Simulation summary

MnGaGe [P4/nmm] was studied in HSE12s, where its electronic DOS in a window of about ±0.4 eV centered on the Fermi energy equals 0.272 states/eV per atom, its spin polarization ratio near the Fermi energy equals -7.47 % and its maximum local spin moment equals 4.054 μB. Experiment gives it an ordered moment of 1.66 μB (Cu2Sb type, for Mn, M(I) site). Within LDA, SnGeSe2S2 [P1] is found to have a hole effective mass (harmonic mean over directions) of 0.531 m0. La6SnO12 [R-3, no. 148] was studied in HSE06, where its electronic DOS in a window of about ±0.4 eV centered on the Fermi energy equals 0.779 states/eV per atom. Within HSE06, CsLuTe2 [P63/mmc] is found to have a calculated E_g (direct) of 2.763 eV and a hole effective mass (harmonic mean over directions) of 0.398 m0. Within r²SCAN, a (001)-oriented surface of Fe2GeO5 [Cmcm, no. 63] (14.2 Å thick layer) (remark: doubtful: the gap is so narrow that the bands may be crossed or inverted) is found to have a calculated band-gap energy of 0.09 eV. Within r²SCAN, the Vac_Nb× defect (site 1 of 3) in a sheet of Nb3WSe8 (36 atoms per supercell, pure elements as reference) is found to have a defect formation energy of 5.35 eV. Within HSE06, the Br_Te defect in CdHg2Se2Te [Cm, no. 8] (1 of 6 replaced) is found to have a calculated largest E_g near the Fermi energy of 0.364 eV and a calculated HOMO-LUMO energy gap ΔE_HL of 0.000 eV. Fe2GeSi [P4/mmm] was studied in PBEsol (remark: doubtful: the average over energy may be far from the value at the Fermi level itself, and can even change the other way), where its electronic DOS in a window of about ±0.4 eV centered on the Fermi energy equals 0.516 states/eV per atom. Within LDA, Mo2Cr3C2 [C2/m] (remark: doubtful: it includes the strain energy of another functional's geometry) is found to have a ΔE_f of -0.13 eV atom⁻¹. Within PBEsol, Mg2ZnHgSe4 [Cm, no. 8] (remark: doubtful) is found to have a mean electronic dielectric constant ε_∞ of 6.923 and an isotropically averaged refractive index n(λ → ∞) of 2.631. Within PBEsol, Pt substituting for Fe (next to 4 B, 6 Co, 4 Fe and 1 Ni) in Fe3Co4NiB4 [Amm2] (1 in 9) is found to have a cell parameter a of 7.019 Å, a b-axis lattice constant of 4.201 Å, a c of 7.048 Å, an average nearest-neighbor distance at the 15-coordinate dopant site of 2.514 Å and a volumetric strain based on volume per atom of 2.072 %. Y substituting for K in rhombohedral KNbO3 [R3m] (1 in 7) was studied in PBEsol, where its calculated largest E_g near the Fermi energy equals 1.931 eV and its calculated HOMO-LUMO energy gap ΔE_HL equals 0.000 eV. Within HSE06, the C_N defect (next to 4 B) in AlBN2 [C222, no. 21] (biaxially strained by +3% in the (110) plane ({100} in cubic notation), substituted fraction 1/16) is found to have a calculated largest E_g near the Fermi energy of 2.402 eV, a calculated HOMO-LUMO energy gap ΔE_HL of 0.226 eV, a net magnetic moment of the simulation cell (spin only) of 1 μB and a maximum local spin moment of 0.235 μB. Within LDA, a sheet of ScSbSeTe2 [C2/m] (2 layers) is found to have a calculated E_g (direct) of 0.866 eV. Within rev-vdW-DF2, W3S4Te2 [Cm, no. 8] is found to have a calculated E_g (direct) of 1.477 eV. A (11-20)-oriented surface of In5N2As2Sb [R3m, no. 160] (4.0 Å thick layer) was studied in PBEsol, where its calculated band-gap energy equals 1.29 eV. PbSnS2 [Pmmn, no. 59] was studied in PBEsol, where its ΔE_f equals -0.51 eV atom⁻¹. Within r2SCAN+D3(BJ), the Vac_Zn× defect (site 4 of 7) in MgZn7S4Se4 [P1, no. 1] (32-atom host supercell) (remark: doubtful: the moment doesn't fit the electron count, so bands are partly filled on this k-mesh) is found to have a net magnetic moment of the simulation cell (spin only) of 0.986 μB and a maximum local spin moment of 0.319 μB. PtPd2Al [I4/mcm] was studied in HSE06, where its electronic DOS in a window of about ±0.4 eV centered on the Fermi energy equals 0.416 states/eV per atom. Within r2SCAN0, LiScPtGe [F-43m] is found to have a calculated largest E_g near the Fermi energy of 2.193 eV and a calculated HOMO-LUMO energy gap ΔE_HL of 2.193 eV. Within optB88-vdW, the Ge_Pd× defect in NbPdGe [P-62m, no. 189] (27 atoms per supercell, pure elements as reference) (remark: doubtful: it includes the strain energy of another functional's geometry) is found to have a defect formation energy of 1.56 eV. Cs4Pb3GeSb4 [Cm] was studied in PET-MAD-S 1.6+D3(BJ) (machine-learned potential), where its ΔE_f equals -0.43 eV atom⁻¹. Within HSE06, BiGaO3 [P2_1/c, no. 14] is found to have a ΔE_f of -1.49 eV atom⁻¹. As substituting for O (site 3 of 3) in Li3ScB2O6 [P21/c] (1 in 24) was studied in BLYP, where its net magnetic moment of the simulation cell (spin only) equals 1.001 μB and its maximum local spin moment equals 0.368 μB.